Simulation summary

hybrid DFT (HSE06) run on ordered Mg₀.₂Cd₀.₈S₀.₈Te₀.₂ [R3m], +2.4% strain applied along the [0001] axis finished: calculated smallest direct gap = 0.675 eV, energy relative to the unstrained cell = 3.244 meV/atom, uniaxial stress, positive in tension = 1.650 GPa
hybrid DFT (HSE06) run on Cd5S4Se [I4/m], +2% uniaxial strain along [001], other dimensions held finished: calculated smallest direct gap = 1.267 eV, median energy of the optical transitions = 5.276 eV
DFT (PBEsol) run on CsSrCO3F [P-6m2] finished: calculated smallest direct gap = 4.394 eV
DSH run on ordered MgSn₀.₅Si₀.₅N₂ [I-42m], +0.5% strain applied along the [001] axis finished: calculated smallest direct gap = 3.760 eV, median energy of the optical transitions = 9.368 eV
hybrid DFT (HSE06) run on YLuK2F8 [P4/mmm] finished: calculated smallest direct gap = 8.976 eV
PBE0@PBE run on Mg2GeSiO6 [Cc], -2.4% uniaxial strain along [001] finished: calculated smallest direct gap = 6.316 eV
DFT (LDA) run on LuOF [R-3m], on the lattice of DyOF finished: calculated smallest direct gap = 4.738 eV
GLLB-SC run on SrO₂ [C2/c], applied [010]–[001] shear of +0.75% finished: calculated smallest direct gap = 6.050 eV
DFT (r2SCAN) run on NaYO₂ [I4₁/amd] finished: calculated smallest direct gap = 4.977 eV
hybrid DFT (HSE06) run on Ba₂SH₂ [I4/mmm], fixed Ra₂SH₂ cell finished: calculated smallest direct gap = 3.215 eV, median energy of the optical transitions = 6.792 eV
HSE06+D3 run on SiTe [C2], +1% uniaxial strain along [100] finished: calculated smallest direct gap = 1.122 eV, energy relative to the unstrained cell = 0.678 meV/atom, uniaxial stress, positive in tension = 0.258 GPa
evGW0@PBEsol run on C₂H₈ClNOGe [P-1], fixed C₂H₈ClNOSi cell finished: calculated smallest direct gap = 7.118 eV